First-principles data

Calculations on Ba2Cu2Se3 in P21/m with r2SCAN yield an E_f of -1.39 eV/atom.

Calculations on orthorhombic CuPd4V2 in Immm with r2SCAN yield an E_f of -0.26 eV/atom.

With r2SCAN, we obtain for orthorhombic Cu4YSrBaO8 in Amm2 an E_f of -1.90 eV/atom.

Calculations on NbVO4F2 in P21/c with r²SCAN+rVV10 yield an E_f of -2.87 eV/atom.

With r2SCAN, we obtain for monoclinic ZrLa3N4 in C2/m an E_f of -1.62 eV/atom.

With r²SCAN+rVV10, we obtain for MoSi2N4 in R3m an E_f of -1.16 eV/atom.

Calculations on tetragonal SnFeLaO5 in P4/nmm with r²SCAN+U+rVV10 yield an E_f of -2.31 eV/atom.

Calculations on BeSiBN3 in C222 with r2SCAN yield an E_f of -1.25 eV/atom.

With r2SCAN, we obtain for tetragonal AuTlS2 in P4/mbm an E_f of -0.25 eV/atom.

With r2SCAN, we obtain for tetragonal Pd2Nb4Ca in P4/mmm an E_f of -0.24 eV/atom.

Calculations on hexagonal NiVB in P-62m with r2SCAN yield an E_f of -0.52 eV/atom.

Calculations on orthorhombic Rh3TaGe3 in Cmcm with r2SCAN yield an E_f of -0.37 eV/atom.

With r²SCAN+rVV10, we obtain for orthorhombic CoY2S5 in Pnnm an E_f of -1.60 eV/atom.

With r²SCAN+rVV10, we obtain for Hf3S5 in P-1 an E_f of -1.79 eV/atom.

With r2SCAN, we obtain for ScIn2N3 in P3m1 an E_f of -0.71 eV/atom.

Calculations on rhombohedral MoAl2O6 in R3 with r2SCAN yield an E_f of -2.65 eV/atom.

Calculations on triclinic Nb2HfO5 in P-1 with r2SCAN yield an E_f of -2.99 eV/atom.

Measurements on CuAl2O4 (Fd-3m) find a formation enthalpy of -1823 kJ/mol (298 K). With r²SCAN+U, we obtain for orthorhombic CuAl2O4 (copper(II) aluminate) in Imma an E_f of -2.60 eV/atom.

Calculations on monoclinic Cr2Cu3F17 in C2/m with r²SCAN+U+rVV10 yield an E_f of -2.07 eV/atom.

Calculations on FeCoAl4 in P4/mmm with r2SCAN yield an E_f of -0.06 eV/atom.

Calculations on MgNiAl5 in P2/m with r2SCAN yield an E_f of -0.23 eV/atom.

With r²SCAN+rVV10, we obtain for Sn2WO7 in P21 an E_f of -2.07 eV/atom.

With r2SCAN, we obtain for monoclinic WCo3N5 in Cm an E_f of -0.01 eV/atom.

Calculations on cubic Al3Si in Pm-3m with r2SCAN yield an E_f of 0.15 eV/atom.

With r²SCAN+U+rVV10, we obtain for orthorhombic AlIn4Fe6MnO18 in Pnnm an E_f of -1.90 eV/atom.

Calculations on monoclinic La7B in P21/m with r2SCAN yield an E_f of -0.10 eV/atom.

With r²SCAN+U, we obtain for tetragonal ZrNi3O5 in P4/mmm an E_f of -1.73 eV/atom.

With r2SCAN, we obtain for Ca2NiAs2 in C2/m (no spin) an E_f of -1.00 eV/atom.

Calculations on PbFe6O10 in F23 with r²SCAN+U yield an E_f of -1.52 eV/atom.

With r2SCAN, we obtain for SiB20P20 in I-4m2 an E_f of -0.46 eV/atom.

Calculations on Ba2SnO3 in Pnma with r2SCAN yield an E_f of -2.45 eV/atom.

With r2SCAN, we obtain for tetragonal MnNdSbO in P4/nmm an E_f of -1.93 eV/atom.